DFT results

| Compound | Symmetry | Functional | Remark | Hole effective mass (harmonic mean over directions) [m₀] |
|---|---|---|---|---|
| orthorhombic lutetium iron oxide (Lu3FeO6) | Cmc2_1 | TASK | doubtful | 1.675 |